Computed values

[r²SCAN] Ca1 Ga2 O8 Si2 (C2/c): heat of formation = -2.74 eV atom⁻¹
[HSE06] Hg1 P2 (P63/mmc): computed electronic band gap = 0.49 eV
[r²SCAN+rVV10] C1 F2 N2 Sr2 (P-3m1): net spin moment = 0.00 Bohr magnetons per atom
[r²SCAN] zirconium diantimonide (Pnnm): bulk modulus B0 = 86 GPa
[r²SCAN+rVV10] Be1 Cd1 Te2 (I-42d): average volume per atom = 27.9 A^3/atom
[r²SCAN+rVV10] HgTl2Te (R-3m): heat of formation = -0.23 eV atom⁻¹
[r²SCAN] (0 0 1) Ba7 In3 O2 surface (I4/mmm): WF = 2.64 eV
[r²SCAN] orthorhombic perovskite LaTmO3: static dielectric constant κ = 31.4
[r²SCAN] (1 1 0) Au1 Nb1 surface (P4/nmm): surface energy = 1.66 J/m^2
[r²SCAN] Ti7Ta8WC16 (P-1): net spin moment = 0.00 Bohr magnetons per atom
[r²SCAN] Mn1 Zn8 (I4/mmm): rigidity modulus = 32 GPa, modulus of elasticity in tension = 87 GPa
[r²SCAN] C1 In1 Zr3 (Pm-3m): ρ = 6.98 g/cm3, atomisation energy per atom = 6.06 eV atom⁻¹, total density of states (TDOS) at EF = 0.453 per eV per atom